Computed values

gaseous GeO2⁻ (doublet, anion of: germanium dioxide) was studied in ωB97X-D3(BJ), where its Ge partial atomic charge (Hirshfeld) equals 0.15 e, its Hirshfeld charge per O atom equals -0.57 e, its Hirshfeld spin on Ge equals 0.49 and its Hirshfeld spin population ρ$_{spin}$ of each O equals 0.25.

An O atom (neighbours In at 2.06 Å (which has 4 O), Ga at 2.14 Å (5 O), In at 2.19 Å (5 O), Zn at 2.28 Å (5 O); 2.59 Å from the defect) at an O vacancy (charge +2; the missing O was bonded to 3 In and 1 Ga; nearest metals In at 2.2 Å, In at 2.4 Å, Ga at 2.6 Å, In at 2.8 Å and In at 3.8 Å) in amorphous In-Ga-Zn-O (In:Ga:Zn = 4:1:1) was studied in r²SCAN with half a core hole (remark: such values missed their lab check; a learned potential made the glass), where its O K-edge absorption onset shift relative to the same atom without the defect equals -1.23 eV and its shift in the center of gravity of the O K-edge absorption relative to the same atom without the defect equals -0.56 eV.

An ordered monolayer of the alcohol C4H10O (R-OH → RO* + H*, R = butyl, H* on a surface anion) on pristine (111) face of Cu$_{2}$O (3.23 molecules per nm², 1 per cell) was studied in BEEF-vdW on rev-vdW-DF2 geometries (remark: not checked against measurements; a non-stoichiometric surface may be more stable; protons moved, so the layer isn't quite the equation's product; includes a rearrangement of the surface), where its per-molecule reaction energy ΔE$_{r}$ (from the uncoated surface and gaseous reactant, ΔE$_{r}$ < 0 favorable) equals -1.19 eV.

Within CCSD(T)//ωB97X-D3(BJ), the appearance of H⁺ from gaseous BHBr$_{2}$ under electron impact (co-products: BBr$_{2}$ + 2 e⁻) (remark: not checked against measurements) is found to have a thermochemical onset at 0 K of 17.99 eV.

Within r²SCAN on r²SCAN+rVV10 geometries, a surface Pt atom (bonded to 9 Pt, and to Ru of the adsorbate; 0.2 Å above the adsorbate-free surface's top heavy atom) beside the adsorbed product of the step RuCp2 → C10H9Ru* + H* (RuCp2 dissociates at a C-H bond of a ring) on clean (111) surface of platinum (coverage 0.94 per nm²) (remark: the program warned about the relaxation's electronic state; the product may have lower forms) is found to have a Bader charge on Pt in the ground state of -0.06 e and a Bader charge on core-ionised Pt, counting the hole's positive charge of -0.01 e.

Within r²SCAN + T-matrix and Boltzmann transport, interstitial Na in wurtzite AlN (P63mc) (charge +1, no free-carrier scattering, averaged over directions) (remark: this method missed its lab check on dopants that give free carriers; the defect's scattering is probably a little low) is found to have a defect concentration for a 10% reduction in lattice thermal conductivity at 300 K of 1.3e+19 cm^-3 and a defect concentration for a 50% reduction in lattice thermal conductivity at 300 K of 2.1e+20 cm^-3.

S substituting for Co at the coincidence interface of Si-terminated CoSi2(111) with Ti(0001) (one solute atom per 0.86 nm², matched at 7:12 surface cells, rotated by 10.9°, Ti strained by -2.2% and -2.2%) was studied in RPBE (remark: the same calculation in r2SCAN missed its lab check; an idealized interface, with no sites tried inside the Ti; the partner has distorted; the fracture surfaces are metastable; a lower, rearranged form isn't counted; the interface was relaxed in a higher electronic state; the conductor would break within itself first), where its solute-induced change in the work of separation per solute atom in the Rice-Wang model, solute on the Ti side after fracture (negative = embrittling) equals -3.60 eV.

an isolated pair of neutral Sn and W atoms (lowest electronic state found, head-on collision, by centre-of-mass energy) was studied in scalar-relativistic r²SCAN (remark: not checked against measurements), where its minimum approach distance at an energy of 300 eV equals 0.986 angstrom, its minimum approach distance at an energy of 1000 eV equals 0.741 angstrom and its minimum approach distance at an energy of 3000 eV equals 0.546 angstrom.

Within r2SCAN, a Ga atom (bonded to 4 O; 3.88 Å from the defect) at an O vacancy (charge +2; the missing O was bonded to 1 Ga and 2 Zn; nearest metals Ga at 2.5 Å, Zn at 2.8 Å, Zn at 2.9 Å, In at 3.0 Å and Ga at 3.7 Å) in low-density a-InGaZnO$_{4}$ (ρ = 4.75 g/cm³) (remark: such values missed their lab check; a learned potential made the glass; the sign means little, as η is near 1) is found to have a ⁷¹Ga quadrupolar coupling constant C_Q of -9.3 MHz and a quadrupolar asymmetry parameter η$_{Q}$ of 0.95.

Within r²SCAN ΔSCF on r²SCAN+rVV10 geometries, a surface O atom (bonded to H and Si, and to Ta of the adsorbate; donating an H bond to O; level with the adsorbate-free surface's top heavy atom) beside intact adsorbed TaF5 on α-cristobalite SiO$_{2}$(101) with 4.9 Q³ silanols/nm² (coverage 0.61 per nm²) (remark: its lab check passed, but had no case like this) is found to have an O 1s core-level binding energy (CLBE, from the surface's pre-adsorption vacuum level, aligned to one measured peak) of 539.77 eV, a ΔBE(O 1s) vs. the substrate peak of 1.80 eV, an O 1s initial-state shift vs. the substrate line of 1.56 eV and a final-state (screening) contribution to the O 1s binding energy shift from the substrate line of 0.24 eV.

Within PBE0-D3(BJ)/SMD//B3LYP-D4, the aqueous cleavage of the Si-H bond of Si(SiH3)3-H (a cluster model of silicon) by OH⁻ with N(CH3)4⁺ (3 further explicit waters, etchant at 1 mol/L, its parts already together, associative path) (remark: this method missed its lab check) is found to have a ΔG$_{RC}$ relative to isolated reactants (T = 25 °C) of 25.1 kJ mol⁻¹, a G(TS1) − G(separated reactants) for Si–O formation at 25 °C of 52.4 kJ mol⁻¹, a ΔG of the first intermediate (adduct) vs. separated reactants at 25 °C of 31.8 kJ mol⁻¹, a ΔG(separated reactants → Int2) at 25 °C, with the bond cleaved and a new substituent on the central atom of 72.1 kJ mol⁻¹, a Gibbs free energy of TS3 (2 H transfers) relative to the separated reactants at 25 °C of 71.9 kJ mol⁻¹ and a product-complex free energy at 25 °C, referenced to the free reactants of -49.7 kJ mol⁻¹.

Interstitial S (S$_{\mathrm{i}}$) in RuSi (ruthenium monosilicide) (No. 221) (most stable site, S next to 2 Si and 4 Ru, S taken from H2S with release of H2) was studied in PBEsol on rescaled r²SCAN geometries (remark: not checked against measurements; the small cell strains the interstitial, raising its energy), where its solution energy without ZPE correction equals 6.49 eV and its solution energy with zero-point vibrational energy (ZPVE) evaluated at the r2SCAN level equals 6.43 eV.